{"formula": "ordered Ga₀.₅Al₁.₅NAs", "sg": "P3m1, No. 156", "case": "neutral point defect Vac_As (next to 4 Al), 32-atom simulation cell", "xc": "DFT (PBEsol)", "density of states within about 0.4 eV of the Fermi level [states/eV per atom]": 0.184}
{"formula": "NiAgSe₃(010)", "sg": "C2/m, No. 12", "case": "11.6 Å thick layer", "xc": "HSE06 hybrid DFT", "computed band gap [eV]": 0.00}
{"formula": "BaLa₂Pt", "sg": "R3̄m, No. 166", "xc": "DFT (PBEsol)", "volume [Å³ per atom]": 38.6}
{"formula": "B₂NP", "sg": "P4̄m2, No. 115", "xc": "PBEsol+D3(BJ)", "mean electron effective mass [electron masses]": 0.32}
{"formula": "BaAgBi", "sg": "P6₃/mmc, No. 194", "case": "point defect La_Ba, 1 out of 8", "xc": "r2SCAN+D3(BJ)", "remark": "doubtful: it includes the strain energy of another functional's geometry", "substitution energy [eV]": 0.63}
{"formula": "RbCrVCl6", "case": "(11-20) film, about 9 Å thick, with I for the outermost Cl", "xc": "HSE06 hybrid DFT", "electron affinity [eV]": 5.38}
{"formula": "Sn2O3", "sg": "C2/m", "case": "sheet, 2 layers", "xc": "DFT-LDA", "mean electron effective mass [electron masses]": 0.50}
{"formula": "NbW₄Mo₅(110)", "sg": "P4/mmm, No. 123", "case": "8.9 Å thick layer", "xc": "r2SCAN+SOC", "surface energy [J/m²]": 3.17}
{"formula": "ScIBr", "sg": "P2₁/m, No. 11", "case": "two-dimensional crystal, 4-layer-thick film", "xc": "mBEEF", "remark": "doubtful: the cells may differ in a second way, such as a distortion that only some of them made, so their differences needn't come from the stated change", "density of states within about 0.2 eV of the Fermi level [states/eV per atom]": 0.690}
{"formula": "YBr₃", "sg": "R3̄, No. 148", "xc": "r2SCAN+D3(BJ)-ATM", "computed band gap [eV]": 4.34}
{"formula": "Pt₃Cu₂Al₃", "sg": "P4mm, No. 99", "xc": "r2SCAN+rVV10", "density of states within about 0.4 eV of the Fermi level [states/eV per atom]": 0.342}
{"formula": "Ba₂FeTaO₆", "sg": "Fm3̄m, No. 225", "case": "neutral point defect Vac_Fe, 40-atom simulation cell", "xc": "r2SCAN meta-GGA", "remark": "not the ground state", "mean outward shift of the defect site's first shell of neighbours [Å]": 0.103, "largest shift of a host atom [Å]": 0.103}
{"formula": "CeZnPO", "sg": "R-3m", "case": "neutral P vacancy, 32-atom cell, from the pure elements", "xc": "r2SCAN meta-GGA", "remark": "doubtful: it includes the strain energy of another functional's geometry", "formation energy [eV]": 2.75}
{"formula": "Ga₄BAs₃Sb₂", "sg": "R3m, No. 160", "case": "neutral point defect Hᵢ, 40-atom simulation cell", "xc": "Hartree-Fock", "remark": "doubtful", "net spin moment of the cell [μB]": 1, "largest spin moment on one atom [μB]": 0.261}
{"formula": "ordered In₀.₂₅Al₀.₇₅P₀.₅Sb₀.₅(112̄0)", "sg": "P3m1, No. 156", "case": "6.3 Å thick layer", "xc": "SCAN+rVV10", "electron affinity [eV]": 4.50}
{"formula": "CrSnO₂", "sg": "R3̄m, No. 166", "case": "point defect N_O, 1 out of 14", "xc": "HSE06 hybrid DFT", "remark": "doubtful", "net spin moment of the cell [μB]": 20.92}
{"formula": "åkermanite-type Sr₂CuSi₂O₇", "case": "point defect N_O (site 1 of 3), N doping level: 7.14%", "xc": "HSE06 hybrid DFT", "computed widest gap near the Fermi level [eV]": 2.082, "computed gap between filled and empty levels [eV]": 2.082, "net spin moment of the cell [μB]": 3, "largest spin moment on one atom [μB]": 0.791}
{"formula": "RuN2", "sg": "Pnnm", "case": "Li substituting for Ru, 1 in 8", "xc": "MS-PBEl", "density of states within about 0.4 eV of the Fermi level [states/eV per atom]": 0.367}
{"formula": "Co₃Ag(112̄0)", "sg": "P6̄m2, No. 187", "case": "6.4 Å thick layer", "xc": "DFT (PBEsol)", "surface energy [J/m²]": 1.93}
{"formula": "Cr2Co", "sg": "I4/mmm", "case": "neutral Cr-on-Co antisite, 27-atom cell", "xc": "r2SCAN meta-GGA", "mean outward shift of the defect site's first shell of neighbours [Å]": 0.024, "largest shift of a host atom [Å]": 0.044}
{"formula": "ordered Mg₀.₅Zn₀.₅Te(100)", "sg": "Pna2₁, No. 33", "case": "11.4 Å thick layer", "xc": "DFT (PBEsol)", "electron affinity [eV]": 3.45}
{"formula": "UNiSn", "sg": "F4̄3m, No. 216", "case": "point defect Zn_Ni, 1 out of 8", "xc": "r2SCAN meta-GGA", "spin polarisation near the Fermi level [%]": 84.37, "net spin moment of the cell [μB]": 18, "largest spin moment on one atom [μB]": 2.142}
{"formula": "Mn3Fe3Ni", "sg": "R3m", "xc": "DFT (PBEsol)", "remark": "doubtful", "lattice constant a [Å]": 3.953, "lattice constant c [Å]": 16.92}
{"formula": "CuSn₂GaO₄", "sg": "C2/m, No. 12", "xc": "SevenNet-l3i5 (machine-learned potential)", "remark": "without LO-TO splitting", "highest zone-center phonon frequency [cm⁻¹]": 624}
{"formula": "In₅N₂P₂Sb(100)", "sg": "I4̄m2, No. 119", "case": "5.9 Å thick layer", "xc": "r2SCAN meta-GGA", "remark": "doubtful: it includes the strain energy of another functional's geometry", "surface energy [J/m²]": 0.67}
{"formula": "La₃Ag₃In", "sg": "P1̄, No. 2", "xc": "DFT (PBEsol)", "density of states within about 0.4 eV of the Fermi level [states/eV per atom]": 1.100}
{"formula": "AgCrO₃F", "sg": "C2/m, No. 12", "xc": "rVV10", "bulk modulus [GPa]": 23}
{"formula": "Hg2SnSiP4", "sg": "I-4", "case": "Te substituting for P, 1 in 16", "xc": "DFT-LDA", "remark": "doubtful: it includes the strain energy of another functional's geometry", "substitution energy [eV]": 0.95}
{"formula": "MgPb₃Sn₂Se₆", "sg": "P3m1, No. 156", "xc": "PET-OMat-S (machine-learned potential)", "shear modulus (Hill average) [GPa]": 22.66, "Young's modulus (Hill average) [GPa]": 58.63, "elastic constant C11 [GPa]": 70.79, "elastic constant C12 [GPa]": 29.25, "elastic constant C13 [GPa]": 38.60, "elastic constant C33 [GPa]": 72.59}
{"formula": "Hf₂WTiO₈", "sg": "C2, No. 5", "case": "point defect N_O (next to 2 Hf and 1 W), 1 out of 24", "xc": "r2SCAN meta-GGA", "density of states within about 0.4 eV of the Fermi level [states/eV per atom]": 0.266, "spin polarisation near the Fermi level [%]": 49.24, "net spin moment of the cell [μB]": 2.999, "largest spin moment on one atom [μB]": 0.751}
{"formula": "Ba₂Ca₂As₂O", "sg": "I4/mmm, No. 139", "case": "neutral point defect Vac_Ca, 35-atom cell, μi = μi(pure element)", "xc": "SevenNet-l3i5+D3(BJ) (machine-learned potential)", "formation energy [eV]": 2.99}
{"formula": "AgCu₂Al₄(0001)", "sg": "R3̄m, No. 166", "case": "15.3 Å thick layer", "xc": "HSE06 hybrid DFT", "work function [eV]": 4.00}